## LaCo2Si4 in Pnma
r²SCAN results
interband ε2 (3 eV): 18
interband ε2 (5 eV): 13

## RbNpS3 in Pm-3m
HSE06 results
calculated gap of one spin: 3.39 eV

## C14H15NO in P-1
r2SCAN+rVV10 results
energy above hull: 199 meV/atom
cohesive energy: 4.92 eV/atom
density: 1.33 g/cm³

## SrZnMnF6 in P312
r2SCAN+U results
electron density of states mass: 0.34 m_e
effective density of conduction states at 300 K: 5e+18 per cm³
distance to the next conduction band of its spin: 3.71 eV
distance to the conduction bottom of the other spin: 0.30 eV
hole mass: 25 m_e
hole density of states mass: 14 m_e

## La3Mg4Ga4 in Immm
r²SCAN results
mean Bader basin volume (La): 25.8 Å³
mean Bader basin volume (Mg): 8.3 Å³
mean Bader basin volume (Ga): 38.9 Å³

## phase III thallium(I) nitrate
r²SCAN results
distance to the next valence band: 0.00 eV

## Mn3OF6 in P1
HSE06 results
calculated least direct gap: 1.52 eV

## Y2PtN2 in I4/mmm
r²SCAN results
elastic constant (C11): 295 GPa
elastic constant (C12): 84.8 GPa
elastic constant (C13): 85.2 GPa
elastic constant (C33): 389 GPa
elastic constant (C44): 63.6 GPa
elastic constant (C66): 112 GPa

## C15H16BrNO4 in P21
r2SCAN+rVV10 results
calculated least direct gap: 4.06 eV

## Mg5Ga6 in P63/mcm
r²SCAN results
mean Bader basin volume (Mg): 7.6 Å³
mean Bader basin volume (Ga): 29.1 Å³

## BaSbO2F in Cmcm
r2SCAN + SOC results
valence spin splitting: 0.00 meV
valence spin splitting coefficient α: 0.00 eV Å
conduction spin splitting: 0.00 meV
conduction spin splitting coefficient α: 0.00 eV Å

## BaSrCuO4 in I4mm
r²SCAN results
volume: 13.9 Å³/atom

## YIrGa5 in P4/mmm
r²SCAN results
shear modulus: 52.4 GPa
Young's modulus: 134 GPa
Poisson ratio: 0.28
density: 8.25 g/cm³
hydrostatic bulk modulus: 101 GPa
universal anisotropy index: 0.31

## Cs2KCrCl6 in Fm-3m
r2SCAN+U+rVV10 results
formation energy: -2.00 eV/atom

## FeCo3 in P21/m
r²SCAN results
electrons per atom (filled shells, Fe 3d): 6.7
band centre from the Fermi level (filled shells, Fe 3d): -3.14 eV
electrons per atom (filled shells, Co 3d): 7.7
band centre from the Fermi level (filled shells, Co 3d): -3.22 eV

## MgFeO3 in R-3
r2SCAN+U results
electrons per atom (filled shells, Fe 3d): 5.6
band centre from the valence band top (filled shells, Fe 3d): -5.72 eV
electrons per atom (filled shells, O 2p): 5.1
band centre from the valence band top (filled shells, O 2p): -2.84 eV